Computed values

According to DFT (r2SCAN), YNiAl4 (Pmma, #51) has a real part of the dielectric constant at a wavelength of 633 nm of -1.2 and an imaginary part of the dielectric constant at a wavelength of 633 nm of 33. According to r²SCAN+U, CrO(SO4) (Pnma, #62) has a formation energy from the elements of -1.69 eV/atom. According to r²SCAN+rVV10, RaAcCuTe3 (Cmcm, #63) has an E_hull of 26 meV atom⁻¹, an atomisation energy per atom of 4.34 eV/atom, a density of 6.95 g/cc and a formation energy E_f calculated with spin–orbit coupling (SOC) of -1.474 eV/atom. According to r²SCAN+rVV10, SrCu2GeSe4 (Pmn21) has a minimum germanium–selenium bond distance d_min of 2.35 angstrom, a minimum copper–selenium bond distance d_min of 2.42 angstrom and a minimum strontium–selenium bond distance d_min of 2.98 angstrom. According to DFT (r2SCAN), CuP3O9 (Cc, #9) has an atomic volume of 11.8 Å³ per atom. At the DFT (r2SCAN) level, Cs3PuO4(OH)2·H2O (P21/c, #14) shows a formation energy from the elements of -1.82 eV/atom. According to r²SCAN+U, MgMn2(PO4)2 (C2, #5) has a minimum phosphorus–oxygen bond distance d_min of 1.53 angstrom, a minimum manganese–oxygen bond distance d_min of 2.02 angstrom and a minimum magnesium–oxygen bond distance d_min of 2.10 angstrom. According to DFT (r2SCAN), ordered W0.2Mo0.8 (C2/m, #12) has an elastic modulus c46 of -26.7 GPa. At the r²SCAN shifted to the HSE06 gap level, BaSrLaBiO6 (Pc, #7) shows a n (λ = 589 nm, E nearly ⊥ ab) of 2.03, a b-axis refractive index at 589 nm of 2.07 and a refractive index at 589 nm for light polarized at 9° to a of 2.07. According to DFT (r2SCAN), Na2ZnSnO4 (P2/m, #10) has a valence-band separation Ev1 − Ev2 of 0.39 eV. At the DFT (r2SCAN) level, Hf2Cu3Ag (P4mm, #99) shows a net magnetic moment μ of 0.11 μB/atom. At the DFT (r2SCAN) level, Ca2Ni15Zn2 (R-3m, #166) shows a Fermi-level density of states of 0.99 per eV per atom. At the DFT (r2SCAN) level, PrNi4Cd (F-43m) (remark: metallic, and in good metals electrons carry most of the heat) shows a bulk-to-shear modulus ratio of 2.44, a longitudinal sound velocity of 4.76 km s⁻¹, a transverse acoustic velocity of 2.45 km s⁻¹, a mean sound speed of 2.75 km s⁻¹, a Debye temperature of 332 K and a minimum lattice thermal conductivity of 0.89 W/m·K. According to DFT (r2SCAN), Sc4MnAl3 (Pmmm, #47) (remark: metallic, and in good metals electrons carry most of the heat) has a bulk-to-shear modulus ratio of 1.70, a longitudinal sound velocity of 6.35 km s⁻¹, a transverse acoustic velocity of 3.64 km s⁻¹, a mean sound speed of 4.05 km s⁻¹, a Debye temperature of 449 K and a minimum lattice thermal conductivity of 1.1 W/m·K. According to r²SCAN+rVV10, Sr3InO (C2/m, #12) has a minimum strontium–oxygen bond distance d_min of 2.37 angstrom and a minimum strontium–indium bond distance d_min of 3.45 angstrom. At the r²SCAN+SOC level, ScTaFe4 (F-43m) shows a spin contribution to the magnetization of 1.01 T. According to DFT (r2SCAN), Sr3Al2SnSi (Imm2, #44) has an imaginary part of the interband dielectric function at 3 eV of 14 and an imaginary part of the interband dielectric function at 5 eV of 5.0. According to DFT (r2SCAN), SrCuMn2Se4 (Cmcm, #63) has an elastic modulus c44 of 3.5 GPa, an elastic modulus c55 of 26.0 GPa and an elastic modulus c66 of 24.0 GPa. At the r²SCAN+rVV10 level, Ba2PdS3 (Immm, #71) shows an atomic volume of 26.8 Å³ per atom. According to r²SCAN+rVV10, Ca2IrSi (R3m) has a CIE 1976 lightness of 76, an a* value of -13, a CIELAB b* of 5 and a C* of 14. According to DFT (r2SCAN), Ni3Si (I4/mmm, #139) has a Vzz at the Si nucleus of -0.33 ×10²¹ V/m² and an asymmetry parameter η of the Si EFG tensor of 0.00. At the DFT (r2SCAN) level, Ca2AgGa3 (Fmmm, #69) shows an imaginary part of the interband dielectric function at 3 eV of 9.2 and an imaginary part of the interband dielectric function at 5 eV of 5.2. According to DFT (r2SCAN), TbNi2Si2 (I4/mmm) has a free-carrier plasma energy without interband screening of 5.09 eV, an unscreened plasma energy (minimum over polarisation directions) of 4.60 eV, a ħω of the lowest plasmon of 16.95 eV, a plasmonic quality factor −ε1/ε2 at 633 nm of 0.15, a solar absorptance of an opaque sample of 43 % and a visible light transmittance of a 10 nm film of 44 %. According to DFT (r2SCAN), Sc5Al2As (I4/mcm, #140) has a computed electronic band gap of 0.00 eV.